Computed values

HSEsol predicts that monoclinic Cs2AgCuBr6 in C2/m, monoclinic has a calculated VBM–CBM gap of 0.9 eV.